Computed values

r2SCAN meta-GGA predicts that a Zn atom (bonded to 4 O at 1.88 to 2.05 Å) in amorphous InGaZnO4 (defect-free, melt-quenched sample 4) (remark: such values missed their lab check; a learned potential made the glass) has a C_Q(⁶⁷Zn) of -22.8 MHz and a quadrupole asymmetry parameter η of 0.76.